intermetallic Mg4ZrAg5 (110) surface in #123, 4.5 Å film by DFT-LDA => work function Φ 3.92 eV
palladium tin selenide PdSnSe2 in #166, (11-20) surface plane, 7.9 Å film by r²SCAN => work function Φ 4.61 eV
intermetallic CuGaSn (10-11) surface in #166, 11.0 Å film by TASK => work function Φ 4.11 eV
NiTe in I4/m, (100) surface, 9.0 Å film by GGA-PBEsol => work function Φ 4.51 eV
intermetallic ZrPtGa2 (001) surface in #62, 4.9 Å film by HSE12 => work function Φ 4.44 eV
intermetallic Au3Sn3Bi (0001) surface in #148, 12.1 Å film by r2SCAN+SOC => work function Φ 4.69 eV
intermetallic LaZn4 (110) surface in #63, 15.9 Å film by HSE => work function Φ 3.50 eV
Hf2Zr3Rh3 in Immm, (100) surface, 5.1 Å film by r²SCAN => work function Φ 3.85 eV
Cs3Te2Se2 (110) surface in #2, 13.1 Å film by r²SCAN => work function Φ 3.63 eV
intermetallic Mg3IrAu2 (110) surface in #123, 11.0 Å film by r²SCAN => work function Φ 4.24 eV
lanthanum carbide LaC8 in #191, (10-11) surface plane, 12.7 Å film by MGGAC => work function Φ 1.76 eV
intermetallic RhNiCu4 (110) surface in #123, 5.4 Å film by GGA-PBEsol => work function Φ 4.91 eV